Calculated properties

At the r²SCAN+rVV10 level, monoclinic C18H9BO3 [C2/c, no. 15] shows a mean Bader charge (C) of 0.04 e, a mean Bader charge (H) of 0.06 e, a mean Bader charge (B) of 2.11 e and a mean Bader charge (O) of -1.16 e.
At the r²SCAN level, LaY3Pd12 [P4/mmm] shows a mean Bader charge (La) of 1.46 e, a mean Bader charge (Y) of 1.74 e and a mean Bader charge (Pd) of -0.56 e.